Calculated properties

Sr3Nb2O7 in I4/mmm, neutral O vacancy (site 1 of 3), 24-atom cell, from the pure elements | DFT (LDA) (remark: doubtful: it includes the strain energy of another functional's geometry) | formation energy 6.96 eV
W₅Mo₇ in #10, neutral C interstitial (Cᵢ), 24-atom cell, W-rich | MACE-MPA-0 (machine-learned potential) | formation energy 1.77 eV
BaHf₄S₈ in #166, neutral vacant Hf site (VHf) (site 1 of 2), 26-atom cell, from the pure elements | hybrid DFT (HSE06) (remark: doubtful: it includes the strain energy of another functional's geometry) | formation energy 5.11 eV
Ca2Ag5Zn2 in P4/mmm, neutral Ca interstitial, 36-atom cell, from the pure elements | PET-OMAD-S (machine-learned potential) | formation energy 1.30 eV
Hf₃Se₄Te₂ in #156, neutral vacant Te site (VTe) (site 2 of 2), 36-atom cell, from the pure elements | r2SCAN+D3(BJ) | formation energy 3.42 eV
Ca₃Mg₃In₈ in #12, neutral Ca self-interstitial (Caᵢ), 28-atom cell, from the pure elements | DFT (r2SCAN) | formation energy 1.69 eV
Sr₈AuAs₅ in #82, neutral Au on the As site (AuAs) (site 1 of 2), 28-atom cell, from the pure elements | r2SCAN+rVV10 (remark: doubtful: it includes the strain energy of another functional's geometry) | formation energy 2.37 eV
YCo4Ni8 in C2/m, neutral Y-on-Co antisite, 26-atom cell, from the pure elements | PET-OMat-S (machine-learned potential) | formation energy 1.64 eV
MgHfPd₂ in #194, neutral Hf on the Mg site (HfMg), 32-atom cell, from the pure elements | PET-OMat-S (machine-learned potential) | formation energy 0.37 eV
Cu₇GaAl₄ in #2, neutral Ga on the Al site (GaAl) (next to 4 Al and 8 Cu), 24-atom cell, from the pure elements | hybrid DFT (HSE06) (remark: doubtful: it includes the strain energy of another functional's geometry) | formation energy 0.23 eV
CaIr2SiGe in P4/nmm, neutral Ir-on-Ge antisite, 30-atom cell, from the pure elements | SG4 (remark: doubtful: it includes the strain energy of another functional's geometry) | formation energy 1.32 eV
LiAgAl₂Se₄ in #82, neutral vacant Al site (VAl) (site 2 of 2), 32-atom cell, from the pure elements | MS0 (remark: doubtful: it includes the strain energy of another functional's geometry) | formation energy 5.31 eV
In₆AlP₅Sb₂ in #1, neutral O interstitial (Oᵢ), 28-atom cell, from the pure elements | SevenNet-0 (machine-learned potential) | formation energy -2.10 eV
Ca₂Rh₃Al in #166, neutral Al on the Ca site (AlCa), 24-atom cell, from the pure elements | DFT-PBEsol | formation energy 0.30 eV
LiTl₂GaF₆ in #164, neutral vacant F site (VF), 30-atom cell, from the pure elements | SevenNet-0 (machine-learned potential) | formation energy 4.14 eV
In6AlP6Sb in R3m, neutral Sb-on-P antisite (site 6 of 6), 42-atom cell, from the pure elements | DFT-PBEsol (remark: doubtful: it relaxed to a cell whose proportions differ from the given one's by over 8%) | formation energy 0.60 eV